Calculated properties

formula; space group; system; functional; result
CaFeNP; P4/nmm; -; PBEsol; lowest optical phonon at the zone centre (negative if imaginary) 158.8 cm⁻¹
Cu2FePt; P4mm; -; EAM (force field); volume 12.2 Å³/atom
In3Zr; I4/mmm; (100) face, 4.2 Å thick film; HSE06; density of states within about 0.2 eV of the Fermi level 0.581 states/eV per atom
Ru9Sb8Zn7; Fm-3m; Mg_Zn center (8-fold site), site fraction 1/7; r2SCAN+SOC; density of states within about 0.4 eV of the Fermi level 0.718 states/eV per atom
CoCu5Y6; Immm; (001) face, 21.6 Å thick film; PBEsol; density of states within about 0.2 eV of the Fermi level 0.798 states/eV per atom
Hf4Nb2Al3C3; C2/c; neutral Al interstitial, 24-atom cell; OFR2; density of states within about 0.4 eV of the Fermi level 0.346 states/eV per atom
MnIr3Al2; P4/mmm; Ga substituting for Al, 1 in 8; r²SCAN; substitution energy 1.18 eV
HfSe6TaTi; P3m1; -; r2SCAN+rVV10+SOC; density of states within about 0.4 eV of the Fermi level 0.326 states/eV per atom